Calculated properties

| Formula | Case | Functional | Remark | Electron conductivity effective mass [m_e] | Unscreened plasma frequency [eV] |
|---|---|---|---|---|---|
| Br-doped 2H-WSe2 (P63/mmc) with 2.08% of Se sites substituted (6.7×10²⁰ cm⁻³) | bulk layered crystal, periodic array of neutral dopants, at the undoped r2SCAN+rVV10 lattice, no spin-orbit coupling | r2SCAN on r2SCAN+rVV10 geometries | the same calculation in HSE06 missed its lab check; the sampled k-points may miss some valleys | 0.647 | 1.20 |